Within WC, MgSnN2 (magnesium tin nitride) (space group R3m) (at 5 GPa) is found to have a V/N of 14 A^3/atom.